Relaxed structures from a DFT study of interstitial H near the interface of nitrided SiO2 on Si(110)

They can include metastable forms and reference structures, such as a clean host or a free molecule. Learned potentials proposed many of the starting structures, and made any amorphous part.

A periodic cell (H5N8O68Si155, net moment 1 μB), relaxed in r2SCAN:
236
Lattice="10.8886 0 0 0 11.5491 0 -0.726 -0.4287 31.4864" pbc="T T T"
Si 1.326 7.761 0.525
Si 2.542 5.635 0.671
Si 7.751 1.766 0.856
Si 7.958 5.509 0.918
Si 6.665 7.485 0.907
Si 2.808 9.525 0.873
Si 6.54 11.333 0.914
Si 7.957 9.442 1.009
Si 1.244 11.338 0.964
Si 2.343 1.88 1.055
Si 6.503 3.692 1.145
Si 1.078 3.856 1.066
Si 10.777 7.604 2.586
Si 9.319 1.769 2.685
Si 3.827 5.703 2.721
Si 9.344 5.706 2.798
Si 5.297 7.531 2.832
Si 3.784 1.764 2.928
Si 10.601 3.743 2.909
Si 3.957 9.467 2.885
Si 9.353 9.484 2.882
Si 5.215 11.42 2.856
Si 10.726 11.404 2.861
Si 5.099 3.728 2.961
Si 1.131 7.578 4.633
Si 7.972 1.796 4.659
Si 2.483 5.661 4.669
Si 7.97 5.671 4.731
Si 2.507 9.479 4.739
Si 6.618 11.427 4.741
Si 1.142 3.717 4.771
Si 6.605 3.733 4.76
Si 6.606 7.567 4.772
Si 7.968 9.487 4.783
Si 1.146 11.409 4.805
Si 2.483 1.783 4.851
Si 9.311 1.799 6.622
Si 3.862 5.645 6.608
Si 10.672 7.574 6.6
Si 3.888 1.796 6.724
Si 5.246 3.728 6.681
Si 10.674 3.723 6.681
Si 9.317 5.647 6.662
Si 5.224 7.569 6.669
Si 3.869 9.494 6.666
Si 9.307 9.49 6.708
Si 5.243 11.415 6.671
Si 10.661 11.413 6.702
Si 2.508 5.646 8.546
Si 1.146 7.57 8.539
Si 2.514 1.792 8.635
Si 7.951 1.793 8.562
Si 1.153 3.717 8.588
Si 6.596 3.724 8.598
Si 7.957 5.65 8.591
Si 6.584 7.566 8.595
Si 2.505 9.497 8.587
Si 7.946 9.489 8.626
Si 1.146 11.42 8.612
Si 6.59 11.415 8.609
Si -0.211 -0.132 10.533
Si 5.227 -0.136 10.544
Si 9.316 1.79 10.491
Si -0.211 3.716 10.498
Si 5.223 3.719 10.505
Si 3.861 5.645 10.48
Si 9.319 5.647 10.517
Si -0.207 7.574 10.485
Si 5.218 7.572 10.507
Si 3.859 9.495 10.518
Si 9.314 9.494 10.546
Si 3.87 1.79 10.557
Si 7.944 1.782 12.411
Si 1.15 3.709 12.413
Si 6.588 3.707 12.411
Si 2.502 5.647 12.405
Si 7.932 5.647 12.431
Si 1.147 7.577 12.418
Si 6.582 7.579 12.424
Si 1.148 -0.132 12.46
Si 6.587 -0.133 12.479
Si 2.517 1.783 12.489
Si 2.518 9.502 12.457
Si 7.951 9.494 12.478
Si 9.282 1.764 14.344
Si -0.277 3.701 14.273
Si 5.215 3.704 14.314
Si 3.901 5.648 14.299
Si 9.294 5.641 14.349
Si -0.239 7.565 14.331
Si 5.234 7.594 14.346
Si -0.223 -0.137 14.374
Si 3.868 1.767 14.437
Si 3.891 9.533 14.385
Si 9.31 9.501 14.411
Si 5.277 -0.126 14.457
Si 1.121 3.7 16.12
Si 6.583 3.702 16.206
Si 2.485 5.596 16.155
Si 1.225 7.553 16.151
Si 6.661 7.611 16.218
Si 2.4 1.764 16.31
Si 7.95 1.803 16.292
Si 7.933 5.654 16.279
Si 2.521 9.512 16.296
Si 1.048 -0.178 16.353
Si 8.017 9.51 16.396
Si 6.602 -0.148 16.458
Si 3.906 5.631 17.985
Si 9.503 5.771 18.015
Si 5.23 7.535 18.02
Si 5.208 3.707 18.086
Si -0.121 3.817 18.055
Si 3.727 1.767 18.237
Si 9.319 1.939 18.197
Si 5.086 -0.103 18.333
Si -0.316 -0.046 18.335
Si 0.226 7.858 18.253
Si 3.833 9.365 18.278
H 1.08 9.11 18.41
Si 9.337 9.42 18.39
O 0.979 3.99 19.283
O 6.305 4.004 19.317
H 8.447 2.037 19.402
O 3.222 5.818 19.473
O 5.936 7.414 19.5
O 0.683 0.211 19.623
O 9.135 6.056 19.606
O 3.001 8.882 19.632
N 0.736 7.109 19.791
O 8.5 9.041 19.758
O 5.622 0.397 19.868
N 3.141 1.393 19.899
Si 1.635 1.038 20.632
Si 1.938 8.073 20.59
Si 10.33 6.381 20.703
Si 4.601 1.265 20.838
Si 1.039 3.916 20.91
Si 5.985 4.013 20.914
O 4.937 2.821 21.128
Si 3.449 5.659 21.075
Si 5.918 7.096 21.08
O 0.859 2.342 21.248
Si 8.508 8.445 21.279
N 5.189 5.514 21.366
O 1.153 9.244 21.401
O 2.496 4.403 21.467
O 7.44 7.258 21.529
N -0.245 4.897 21.55
O 7.334 3.537 21.689
O 9.847 7.609 21.658
N 2.844 7.133 21.767
O 1.989 0.132 21.912
O 5.179 8.264 21.934
O 8.259 9.736 22.193
O 4.672 0.625 22.314
O 8.25 0.889 22.338
Si 1.744 10.227 22.532
Si 7.811 2.413 22.785
Si 3.833 8.12 22.822
Si 10.002 4.519 23.126
O 3.124 9.556 23.054
Si 8.044 11.009 23.141
O 9.182 3.108 23.338
O 8.981 5.673 23.616
Si 5.512 0.746 23.695
O 6.479 2.098 23.725
O 0.704 10.395 23.723
O 6.542 11.039 23.76
O 0.478 4.491 24.015
O 4.23 7.58 24.298
O 9.075 10.833 24.362
O 6.75 6.842 24.52
O 4.413 0.661 24.892
Si 8.166 6.158 24.936
Si -0.322 10.605 24.921
Si 5.341 6.965 25.306
Si 0.927 5.178 25.402
O 0.799 6.815 25.387
O 4.832 5.499 25.7
O 9.055 7.295 25.66
O 0.05 0.397 25.753
O 2.391 4.62 25.817
H 7.895 5.021 25.824
O -0.2 9.297 25.875
Si -0.36 7.708 26.148
Si 4.13 -0.095 26.299
O 4.937 10.075 26.292
O -0.243 4.737 26.439
Si 3.824 4.661 26.61
O 5.569 7.708 26.74
O 2.598 11.06 26.708
O 4.629 3.262 26.82
Si -0.441 0.795 27.241
O 8.96 0.153 27.385
Si 5.612 9.163 27.432
O 4.736 0.783 27.505
O -0.455 2.376 27.484
O 7.127 9.687 27.638
O -0.261 7.418 27.739
Si -0.201 3.929 27.822
Si 4.842 2.273 28.089
O 3.568 5.302 28.081
Si 1.884 10.727 28.142
O 0.603 0.14 28.302
O 1.477 9.182 28.397
Si 8.198 10.654 28.351
O 1.249 4.17 28.472
O 9.58 4.535 28.834
O 4.797 9.204 28.861
O 6.203 2.274 28.967
Si 0.697 7.863 28.958
O 9.336 9.707 28.999
O 3.631 2.678 29.063
Si 2.315 5.208 29.115
O 1.78 6.713 29.251
O 2.952 11.041 29.335
O 7.447 -0.021 29.483
O 8.604 2.377 29.783
Si 7.257 1.516 29.971
Si 3.988 9.993 30.041
Si 9.12 3.842 30.22
H 2.719 0.959 30.515
N -0.116 8.006 30.485
Si 9.662 9.323 30.532
Si 3.432 3.087 30.615
N 2.642 4.63 30.697
O 8.054 4.79 30.983
O 3.112 9.047 31.035
O 4.969 10.875 30.969
N 2.633 1.715 31.188
O -0.499 3.549 31.152
H 5.062 7.093 31.187
O 8.268 8.921 31.22
O -0.575 10.644 31.226
O 4.883 3.342 31.259

A periodic cell (H5N8O68Si155, charge +1), relaxed in r2SCAN:
236
Lattice="10.8886 0 0 0 11.5491 0 -0.726 -0.4287 31.4864" pbc="T T T"
Si 1.325 7.772 0.533
Si 2.539 5.647 0.678
Si 7.751 1.774 0.859
Si 7.963 5.517 0.932
Si 6.672 7.494 0.915
Si 2.809 9.533 0.876
Si 6.541 11.341 0.918
Si 7.958 9.453 1.02
Si 1.25 11.349 0.967
Si 2.353 1.889 1.063
Si 1.084 3.862 1.078
Si 6.506 3.702 1.152
Si 10.782 7.615 2.595
Si 9.325 1.779 2.688
Si 3.833 5.713 2.726
Si 9.353 5.715 2.81
Si 5.303 7.54 2.839
Si 3.793 1.774 2.937
Si 10.607 3.752 2.921
Si 3.964 9.476 2.888
Si 9.36 9.496 2.889
Si 5.221 11.429 2.864
Si 10.732 11.415 2.865
Si 5.105 3.738 2.969
Si 1.141 7.59 4.641
Si 7.981 1.807 4.664
Si 2.491 5.672 4.674
Si 7.98 5.682 4.741
Si 2.517 9.491 4.742
Si 6.629 11.438 4.747
Si 1.152 3.728 4.779
Si 6.616 3.745 4.765
Si 6.617 7.578 4.777
Si 7.978 9.498 4.791
Si 1.157 11.42 4.807
Si 2.493 1.794 4.858
Si 9.325 1.811 6.626
Si 3.875 5.657 6.611
Si 10.685 7.587 6.611
Si 3.903 1.809 6.728
Si 5.259 3.741 6.685
Si 10.686 3.735 6.691
Si 9.332 5.66 6.671
Si 5.237 7.581 6.674
Si 3.884 9.507 6.666
Si 9.321 9.503 6.714
Si 5.257 11.428 6.678
Si 10.673 11.426 6.704
Si 2.523 5.659 8.548
Si 1.163 7.584 8.55
Si 1.165 -0.115 8.611
Si 2.532 1.806 8.639
Si 7.966 1.807 8.566
Si 1.17 3.73 8.596
Si 6.613 3.738 8.6
Si 7.974 5.663 8.601
Si 6.602 7.578 8.597
Si 2.522 9.51 8.586
Si 7.962 9.502 8.632
Si 6.608 11.429 8.616
Si -0.194 -0.118 10.528
Si 9.336 1.804 10.495
Si -0.192 3.73 10.509
Si 5.245 3.736 10.509
Si 3.881 5.659 10.478
Si 9.341 5.661 10.526
Si -0.188 7.588 10.5
Si 5.238 7.585 10.509
Si 3.882 9.509 10.512
Si 9.334 9.507 10.549
Si 5.248 -0.12 10.553
Si 3.892 1.805 10.561
Si 7.968 1.799 12.417
Si 1.172 3.724 12.426
Si 6.618 3.727 12.411
Si 2.524 5.662 12.402
Si 7.964 5.668 12.447
Si 1.168 7.591 12.438
Si 6.609 7.593 12.422
Si 2.538 9.515 12.444
Si 1.168 -0.12 12.45
Si 6.612 -0.118 12.488
Si 2.536 1.793 12.49
Si 7.976 9.508 12.482
Si -0.259 3.724 14.29
Si 5.241 3.707 14.308
Si 3.937 5.659 14.283
Si 5.267 7.608 14.345
Si -0.206 -0.123 14.358
Si 3.894 1.777 14.432
Si 9.306 1.778 14.352
Si 9.32 5.671 14.381
Si -0.196 7.592 14.375
Si 3.924 9.544 14.355
Si 9.332 9.512 14.419
Si 5.311 -0.116 14.473
Si 1.155 3.74 16.133
Si 2.527 5.643 16.14
Si 6.609 3.687 16.193
Si 1.279 7.616 16.216
Si 6.67 7.623 16.239
Si 1.081 -0.134 16.319
Si 2.434 1.801 16.309
Si 7.984 1.797 16.308
Si 7.918 5.642 16.291
Si 2.555 9.573 16.252
Si 8.072 9.505 16.427
Si 6.635 -0.162 16.488
Si -0.185 3.803 18.011
Si 3.966 5.625 17.952
Si 5.214 7.581 18.034
Si 5.264 3.702 18.079
Si 9.415 5.737 18.083
Si 0.005 7.52 18.148
Si 3.759 1.78 18.234
Si 9.355 1.873 18.232
Si 3.785 9.398 18.243
Si -0.246 -0.084 18.306
Si 5.102 -0.098 18.357
Si 9.466 9.381 18.39
H 1.79 4.781 19.139
O 6.357 4.007 19.314
O 1.046 4.111 19.334
O 3.1 5.62 19.413
O 2.732 8.902 19.435
H 8.51 1.996 19.451
O 5.95 7.498 19.498
O 0.748 0.186 19.59
O 9.049 5.936 19.704
N 0.653 7.072 19.768
O 8.621 9.028 19.768
O 5.629 0.415 19.89
N 3.157 1.432 19.901
Si 1.835 8.085 20.532
Si 1.663 1.025 20.608
Si 10.261 6.347 20.742
Si 4.612 1.3 20.848
Si 6.005 4.042 20.903
Si 3.439 5.665 21.044
O 4.94 2.863 21.114
Si 1.026 3.916 21.056
Si 5.914 7.154 21.071
O 0.835 2.333 21.183
N 5.175 5.556 21.294
Si 8.534 8.469 21.298
O 1.088 9.248 21.382
O 2.49 4.423 21.53
O 7.425 7.315 21.54
N -0.274 4.872 21.605
O 7.326 3.575 21.725
N 2.834 7.164 21.652
O 9.834 7.578 21.71
O 1.977 0.13 21.899
O 5.141 8.309 21.905
O 8.278 9.773 22.186
O 4.643 0.671 22.323
O 8.225 0.915 22.344
Si 1.684 10.23 22.52
Si 7.782 2.429 22.815
Si 3.795 8.132 22.784
O 3.057 9.543 23.035
Si 8.023 11.032 23.148
Si 9.961 4.515 23.198
O 9.153 3.103 23.39
Si 5.484 0.761 23.709
O 6.45 2.113 23.743
O 8.944 5.674 23.652
O 0.634 10.423 23.691
O 6.51 11.049 23.736
O 0.46 4.488 24.044
O 4.191 7.553 24.241
O 9.034 10.859 24.384
O 6.719 6.865 24.508
O 4.383 0.673 24.897
Si -0.355 10.626 24.928
Si 8.127 6.189 24.966
Si 5.302 6.977 25.287
Si 0.911 5.189 25.433
O 0.772 6.823 25.386
O 4.803 5.51 25.683
O 9.03 7.328 25.663
O 0.038 0.412 25.752
O 2.377 4.63 25.825
H 7.848 5.066 25.867
O -0.208 9.309 25.861
Si -0.379 7.725 26.155
Si 4.115 -0.079 26.312
O 4.942 10.104 26.287
O -0.264 4.751 26.459
Si 3.814 4.673 26.618
O 5.522 7.731 26.711
O 2.587 11.062 26.715
O 4.628 3.28 26.824
Si -0.453 0.803 27.247
O 8.953 0.15 27.38
Si 5.599 9.177 27.428
O 4.72 0.805 27.511
O -0.469 2.384 27.485
O 7.123 9.677 27.638
O -0.279 7.436 27.742
Si -0.208 3.933 27.84
Si 4.839 2.293 28.098
O 3.561 5.32 28.083
Si 1.874 10.734 28.153
O 0.594 0.15 28.304
O 1.465 9.19 28.4
Si 8.188 10.654 28.352
O 1.251 4.17 28.47
O 9.583 4.543 28.856
O 4.785 9.216 28.853
O 6.202 2.287 28.969
Si 0.684 7.872 28.965
O 9.33 9.716 29.006
O 3.63 2.703 29.07
Si 2.308 5.215 29.12
O 1.761 6.716 29.245
O 2.944 11.049 29.343
O 7.432 -0.013 29.474
O 8.603 2.381 29.785
Si 7.254 1.523 29.972
Si 3.983 10 30.045
Si 9.12 3.842 30.238
H 2.728 0.973 30.522
N -0.122 8.017 30.493
Si 9.661 9.337 30.54
Si 3.435 3.104 30.625
N 2.638 4.644 30.702
O 8.058 4.793 30.999
O 3.109 9.049 31.035
O 4.968 10.877 30.974
N 2.642 1.728 31.197
O -0.499 3.539 31.167
H 5.067 7.1 31.196
O 8.267 8.939 31.23
O -0.57 10.658 31.228
O 4.885 3.365 31.268

A periodic cell (H5N8O68Si155, charge +1), relaxed in r2SCAN:
236
Lattice="10.8886 0 0 0 11.5491 0 -0.726 -0.4287 31.4864" pbc="T T T"
Si 1.33 7.778 0.537
Si 2.544 5.653 0.682
Si 7.755 1.782 0.864
Si 7.963 5.525 0.93
Si 6.672 7.502 0.914
Si 2.812 9.541 0.88
Si 6.545 11.349 0.921
Si 7.96 9.46 1.018
Si 1.251 11.355 0.971
Si 2.352 1.896 1.066
Si 1.086 3.87 1.081
Si 6.508 3.708 1.154
Si 10.782 7.623 2.596
Si 9.326 1.787 2.692
Si 3.834 5.721 2.73
Si 9.352 5.723 2.809
Si 5.304 7.548 2.84
Si 3.793 1.782 2.938
Si 10.607 3.761 2.922
Si 3.965 9.485 2.891
Si 9.359 9.503 2.889
Si 5.221 11.438 2.865
Si 10.732 11.422 2.868
Si 5.105 3.746 2.97
Si 1.139 7.598 4.641
Si 7.979 1.816 4.665
Si 2.489 5.681 4.677
Si 7.977 5.691 4.74
Si 2.514 9.499 4.744
Si 6.627 11.447 4.748
Si 1.15 3.737 4.781
Si 6.614 3.753 4.767
Si 6.615 7.587 4.779
Si 7.975 9.507 4.791
Si 1.155 11.428 4.809
Si 2.49 1.803 4.858
Si 9.321 1.82 6.627
Si 3.871 5.666 6.614
Si 10.681 7.595 6.61
Si 3.898 1.818 6.729
Si 5.254 3.75 6.686
Si 10.682 3.744 6.69
Si 9.328 5.668 6.67
Si 5.232 7.59 6.675
Si 3.879 9.516 6.668
Si 9.317 9.512 6.713
Si 5.252 11.437 6.677
Si 10.669 11.435 6.705
Si 1.157 7.593 8.548
Si 1.158 -0.105 8.613
Si 6.601 -0.111 8.614
Si 2.526 1.816 8.64
Si 7.96 1.817 8.565
Si 1.164 3.74 8.597
Si 6.607 3.747 8.601
Si 2.517 5.668 8.551
Si 7.966 5.672 8.598
Si 6.595 7.588 8.598
Si 2.514 9.52 8.587
Si 7.954 9.511 8.629
Si -0.205 -0.107 10.529
Si 5.239 -0.111 10.549
Si 9.325 1.816 10.495
Si -0.2 3.74 10.508
Si 5.236 3.746 10.509
Si 3.872 5.669 10.482
Si 9.331 5.67 10.523
Si -0.199 7.597 10.494
Si 5.229 7.595 10.51
Si 3.873 9.519 10.513
Si 9.324 9.517 10.546
Si 3.884 1.816 10.561
Si 1.157 -0.105 12.45
Si 7.954 1.811 12.415
Si 1.161 3.734 12.425
Si 6.603 3.739 12.416
Si 2.514 5.671 12.406
Si 7.952 5.678 12.443
Si 1.159 7.6 12.427
Si 6.596 7.603 12.426
Si 2.523 9.527 12.442
Si 6.6 -0.107 12.484
Si 2.527 1.806 12.489
Si 7.963 9.519 12.477
Si 9.287 1.793 14.349
Si -0.266 3.729 14.29
Si 5.218 3.722 14.31
Si 3.911 5.674 14.301
Si -0.214 -0.104 14.36
Si 3.879 1.788 14.435
Si 9.31 5.673 14.373
Si -0.212 7.601 14.357
Si 5.251 7.62 14.35
Si 9.33 9.53 14.405
Si 3.909 9.555 14.354
Si 5.295 -0.106 14.466
Si 1.116 3.742 16.151
Si 6.572 3.702 16.202
Si 2.496 5.635 16.162
Si 1.278 7.633 16.188
Si 6.672 7.642 16.232
Si 1.073 -0.117 16.324
Si 2.423 1.821 16.314
Si 7.953 1.81 16.299
Si 7.894 5.651 16.271
Si 2.549 9.592 16.26
Si 8.066 9.527 16.404
Si 6.618 -0.147 16.474
Si 3.934 5.651 17.975
Si 9.399 5.704 18.047
Si -0.094 7.566 18.043
Si 5.225 7.579 18.025
Si 5.232 3.724 18.102
Si -0.166 3.793 18.073
Si 3.745 1.795 18.244
Si 9.315 1.896 18.213
Si 3.81 9.408 18.234
Si -0.259 -0.042 18.307
Si 5.099 -0.078 18.351
Si 9.428 9.442 18.389
O 6.341 4.023 19.325
O 0.916 4.079 19.325
H 8.461 1.966 19.433
H 1.317 6.25 19.395
O 3.167 5.835 19.451
O 5.929 7.485 19.509
O 2.769 8.912 19.454
O 0.727 0.216 19.598
O 9.038 5.932 19.677
N 0.713 7.015 19.734
O 8.555 9.077 19.744
O 5.63 0.418 19.888
N 3.155 1.427 19.907
Si 1.656 1.04 20.623
Si 1.913 8.114 20.573
Si 4.61 1.298 20.849
Si 10.208 6.289 20.752
Si 1.026 3.909 20.947
Si 6.007 4.039 20.919
O 4.948 2.857 21.128
Si 3.455 5.674 21.058
Si 5.915 7.147 21.083
O 0.866 2.335 21.242
N 5.189 5.552 21.337
Si 8.521 8.497 21.265
O 1.082 9.237 21.372
O 2.486 4.434 21.466
O 7.437 7.327 21.533
N -0.26 4.871 21.611
O 9.861 7.619 21.593
O 7.339 3.572 21.726
N 2.835 7.167 21.707
O 1.979 0.11 21.891
O 5.148 8.302 21.929
O 8.311 9.779 22.19
O 4.644 0.663 22.323
O 8.248 0.918 22.356
Si 1.675 10.226 22.523
Si 7.796 2.432 22.821
Si 3.808 8.136 22.822
O 3.047 9.541 23.046
Si 9.99 4.514 23.201
Si 8.036 11.036 23.154
O 9.16 3.116 23.404
O 8.978 5.696 23.631
Si 5.491 0.758 23.705
O 6.459 2.108 23.74
O 0.611 10.408 23.68
O 6.516 11.044 23.723
O 0.48 4.493 24.055
O 4.21 7.576 24.28
O 9.028 10.856 24.403
O 6.738 6.863 24.511
O 4.397 0.667 24.898
Si -0.356 10.625 24.935
Si 8.152 6.188 24.952
Si 5.33 6.98 25.308
Si 0.929 5.197 25.44
O 0.791 6.832 25.392
O 0.047 0.414 25.75
O 4.826 5.515 25.699
O 9.046 7.326 25.663
O 2.395 4.642 25.834
H 7.882 5.051 25.837
O -0.199 9.313 25.871
Si -0.366 7.727 26.162
Si 4.126 -0.081 26.315
O 4.949 10.098 26.294
O -0.247 4.765 26.465
Si 3.83 4.678 26.628
O 5.557 7.731 26.73
O 2.596 11.063 26.714
O 4.639 3.282 26.83
Si -0.44 0.812 27.246
O 8.965 0.161 27.384
Si 5.615 9.183 27.439
O 4.73 0.805 27.511
O -0.455 2.393 27.481
O 7.135 9.693 27.643
O -0.271 7.438 27.748
Si -0.197 3.941 27.843
Si 4.845 2.292 28.102
O 3.575 5.323 28.094
Si 1.884 10.738 28.153
O 0.606 0.158 28.301
O 1.472 9.195 28.402
Si 8.203 10.666 28.358
O 1.261 4.177 28.476
O 9.59 4.55 28.855
O 4.798 9.221 28.863
O 6.207 2.287 28.974
Si 0.693 7.878 28.97
O 9.342 9.724 29.007
O 3.635 2.702 29.073
Si 2.318 5.221 29.127
O 1.772 6.723 29.249
O 2.954 11.053 29.341
O 7.447 -0.006 29.483
O 8.609 2.39 29.787
Si 7.262 1.53 29.979
Si 3.991 10.007 30.05
Si 9.125 3.852 30.238
H 2.724 0.977 30.523
N -0.115 8.022 30.497
Si 9.666 9.342 30.542
Si 3.437 3.105 30.627
N 2.645 4.648 30.708
O 8.06 4.802 30.998
O 3.114 9.059 31.04
O 4.973 10.888 30.976
N 2.638 1.733 31.197
O -0.496 3.552 31.169
H 5.067 7.108 31.196
O 8.271 8.944 31.228
O -0.567 10.664 31.232
O 4.888 3.362 31.269

A periodic cell (H5N8O68Si155, charge +1), relaxed in r2SCAN:
236
Lattice="10.8886 0 0 0 11.5491 0 -0.726 -0.4287 31.4864" pbc="T T T"
Si 1.327 7.774 0.531
Si 2.542 5.649 0.678
Si 7.751 1.777 0.863
Si 7.959 5.521 0.927
Si 6.667 7.496 0.913
Si 2.809 9.536 0.875
Si 6.542 11.343 0.918
Si 7.957 9.453 1.017
Si 1.246 11.35 0.966
Si 2.346 1.893 1.059
Si 1.082 3.868 1.075
Si 6.505 3.703 1.154
Si 10.779 7.618 2.592
Si 9.321 1.782 2.689
Si 3.829 5.716 2.728
Si 9.348 5.719 2.806
Si 5.298 7.544 2.838
Si 3.787 1.776 2.933
Si 10.602 3.756 2.916
Si 3.959 9.48 2.889
Si 9.356 9.497 2.888
Si 5.216 11.432 2.861
Si 10.727 11.417 2.864
Si 5.099 3.741 2.969
Si 1.133 7.593 4.64
Si 7.973 1.81 4.661
Si 2.484 5.675 4.674
Si 7.972 5.685 4.737
Si 2.509 9.493 4.741
Si 6.622 11.441 4.744
Si 1.145 3.731 4.775
Si 6.608 3.747 4.765
Si 6.61 7.582 4.776
Si 7.97 9.502 4.788
Si 1.149 11.423 4.807
Si 2.485 1.797 4.855
Si 9.313 1.814 6.622
Si 3.866 5.66 6.611
Si 10.674 7.589 6.608
Si 3.893 1.811 6.726
Si 5.249 3.744 6.685
Si 10.675 3.737 6.683
Si 9.321 5.662 6.667
Si 5.227 7.583 6.671
Si 3.873 9.509 6.665
Si 9.311 9.505 6.712
Si 5.246 11.429 6.674
Si 10.663 11.429 6.702
Si 2.509 5.661 8.546
Si 1.148 7.585 8.548
Si 1.151 -0.112 8.609
Si 2.519 1.808 8.636
Si 7.953 1.808 8.561
Si 1.157 3.732 8.587
Si 6.601 3.74 8.602
Si 7.961 5.665 8.597
Si 6.589 7.58 8.595
Si 2.506 9.511 8.582
Si 7.949 9.503 8.629
Si 6.594 11.429 8.612
Si -0.208 -0.116 10.527
Si 5.227 -0.124 10.544
Si 9.32 1.805 10.488
Si -0.207 3.732 10.496
Si 5.23 3.737 10.512
Si 3.867 5.66 10.475
Si 9.324 5.662 10.524
Si -0.203 7.587 10.499
Si 5.221 7.588 10.506
Si 3.861 9.508 10.508
Si 9.32 9.508 10.547
Si 3.877 1.807 10.559
Si 1.152 -0.115 12.449
Si 7.937 1.789 12.398
Si 1.149 3.719 12.414
Si 6.602 3.727 12.416
Si 2.504 5.661 12.398
Si 7.945 5.673 12.445
Si 1.151 7.593 12.439
Si 6.591 7.597 12.419
Si 2.519 9.518 12.443
Si 6.585 -0.124 12.477
Si 2.522 1.796 12.488
Si 7.962 9.511 12.48
Si -0.327 3.699 14.239
Si 9.255 1.756 14.333
Si 5.234 3.689 14.324
Si 3.96 5.655 14.268
Si -0.214 -0.115 14.361
Si 3.873 1.773 14.436
Si 9.293 5.668 14.381
Si -0.217 7.591 14.374
Si 5.26 7.626 14.352
Si 3.904 9.55 14.355
Si 9.323 9.523 14.416
Si 5.295 -0.118 14.469
Si 2.315 5.636 15.901
Si 1.022 3.685 16.104
Si 6.598 3.693 16.215
Si 6.698 7.641 16.222
Si 1.243 7.668 16.243
Si 1.063 -0.115 16.334
Si 2.42 1.825 16.312
Si 7.957 1.787 16.304
Si 7.917 5.645 16.31
Si 2.551 9.602 16.263
Si 8.084 9.527 16.43
Si 6.612 -0.163 16.481
H 2.931 5.016 17.23
Si 5.228 7.664 17.99
Si 5.29 3.668 18.137
Si -0.172 3.788 18.092
Si 4.083 5.651 18.109
Si 9.421 5.714 18.097
Si 9.323 1.878 18.212
Si -0.001 7.506 18.182
Si -0.259 -0.061 18.328
Si 3.729 1.797 18.261
Si 3.761 9.433 18.273
Si 5.089 -0.074 18.36
Si 9.48 9.389 18.399
O 0.964 3.992 19.289
H 8.449 1.955 19.417
O 6.373 4.008 19.36
O 3.24 5.861 19.474
O 5.901 7.424 19.469
O 2.747 8.903 19.469
O 0.737 0.226 19.603
O 9.048 5.953 19.71
N 0.656 7.088 19.786
O 8.614 9.038 19.761
O 5.631 0.433 19.882
N 3.158 1.43 19.916
Si 1.654 1.051 20.641
Si 1.843 8.078 20.569
Si 10.269 6.341 20.753
Si 4.614 1.303 20.862
Si 1.034 3.919 20.923
Si 6.01 4.047 20.958
O 4.948 2.861 21.136
Si 3.44 5.688 21.092
Si 5.9 7.147 21.068
O 0.87 2.344 21.258
Si 8.537 8.474 21.292
N 5.186 5.555 21.36
O 1.097 9.253 21.404
O 2.499 4.422 21.451
O 7.414 7.333 21.51
N -0.243 4.876 21.59
N 2.811 7.171 21.728
O 9.828 7.58 21.71
O 7.337 3.574 21.759
O 2.001 0.124 21.901
O 5.124 8.32 21.875
O 8.286 9.776 22.184
O 4.669 0.661 22.329
O 8.242 0.909 22.359
Si 1.699 10.236 22.536
Si 7.812 2.425 22.837
Si 3.804 8.147 22.805
O 3.073 9.561 23.064
Si 10.01 4.506 23.175
Si 8.037 11.027 23.158
O 9.191 3.096 23.39
O 8.981 5.661 23.639
Si 5.505 0.757 23.72
O 0.648 10.438 23.704
O 6.524 11.04 23.749
O 6.477 2.104 23.764
O 0.494 4.491 24.043
O 4.241 7.58 24.253
O 9.044 10.844 24.396
O 6.754 6.849 24.51
O 4.398 0.672 24.902
Si -0.344 10.626 24.939
Si 8.166 6.17 24.953
Si 5.341 6.979 25.293
Si 0.934 5.19 25.43
O 0.804 6.826 25.394
O 4.822 5.52 25.692
O 9.059 7.315 25.657
O 0.041 0.414 25.764
O 2.396 4.631 25.837
H 7.888 5.046 25.854
O -0.19 9.309 25.872
Si -0.356 7.722 26.155
Si 4.12 -0.078 26.315
O 4.935 10.097 26.296
O -0.245 4.757 26.456
Si 3.833 4.68 26.624
O 5.562 7.731 26.719
O 2.59 11.073 26.719
O 4.647 3.287 26.832
Si -0.446 0.812 27.256
O 8.957 0.166 27.395
Si 5.609 9.179 27.432
O 4.729 0.805 27.513
O -0.456 2.393 27.494
O 7.126 9.698 27.641
O -0.263 7.433 27.744
Si -0.199 3.945 27.838
Si 4.846 2.293 28.1
O 3.576 5.324 28.093
Si 1.879 10.741 28.156
O 0.599 0.156 28.314
O 1.471 9.197 28.407
Si 8.195 10.664 28.359
O 1.254 4.185 28.48
O 9.583 4.551 28.85
O 4.794 9.213 28.86
O 6.205 2.286 28.979
Si 0.695 7.876 28.966
O 9.333 9.716 29.006
O 3.634 2.701 29.07
Si 2.319 5.224 29.124
O 1.779 6.728 29.258
O 2.952 11.053 29.344
O 7.444 -0.012 29.492
O 8.607 2.388 29.791
Si 7.261 1.527 29.979
Si 3.989 10.002 30.045
Si 9.121 3.853 30.232
H 2.723 0.974 30.52
N -0.118 8.018 30.494
Si 9.661 9.335 30.538
Si 3.434 3.103 30.624
N 2.644 4.647 30.707
O 8.055 4.8 30.995
O 3.114 9.055 31.04
O 4.972 10.881 30.974
N 2.636 1.73 31.195
O -0.499 3.558 31.165
H 5.06 7.103 31.196
O 8.269 8.932 31.23
O -0.575 10.656 31.232
O 4.884 3.357 31.271
